Computed values

We ran r2SCAN+rVV10 on In2SnSe5 (space group P1) and found that its V/N is 32.0 Å³/atom.
When LaNiRuGa2 (space group I-4m2) is calculated with r2SCAN meta-GGA, the V/N is 18.2 Å³/atom.
When YbPb2P2 (space group R-3m) is calculated with r2SCAN+rVV10, the V/N is 26.3 Å³/atom.
When NaSr2AcO4 (space group P2/m) is calculated with r2SCAN meta-GGA, the V/N is 17.2 Å³/atom.
When Ba3Sc2Sb4 (space group C2/m) is calculated with r2SCAN+rVV10, the V/N is 37.2 Å³/atom.
When ZrPd3Al2 (space group P4/mmm) is calculated with r2SCAN meta-GGA, the V/N is 15.5 Å³/atom.
We ran r2SCAN meta-GGA on YMg4Ir (space group Pmma) and found that its V/N is 22.1 Å³/atom.
When K3NaF6 (space group C2/c) is calculated with r2SCAN meta-GGA, the V/N is 18.6 Å³/atom.
When AuCl (space group P4_2/ncm) is calculated with r2SCAN+rVV10, the V/N is 24.3 Å³/atom.
We ran r2SCAN meta-GGA on Ba8NiAu3 (space group C222) and found that its V/N is 48.4 Å³/atom.
When Zr6NbAu5 (space group Cmmm) is calculated with r2SCAN meta-GGA, the V/N is 19.9 Å³/atom.
When Ba6Bi2SbAt3 (space group C2/m) is calculated with r2SCAN+rVV10, the V/N is 47.2 Å³/atom.